First-principles data

r2SCAN meta-GGA gives TiMnP [Pnma] a formation energy from the elements of -1.1 eV atom⁻¹.
r2SCAN meta-GGA predicts that Hf2Co6B [Fm-3m] has a formation energy from the elements of -0.3 eV atom⁻¹.
r2SCAN+rVV10 gives K2YUTe4 [P2/m] a formation energy from the elements of -1.5 eV atom⁻¹.
r2SCAN+rVV10 predicts that Na2Ga3Sb3 [Pnma] has a formation energy from the elements of -0.4 eV atom⁻¹.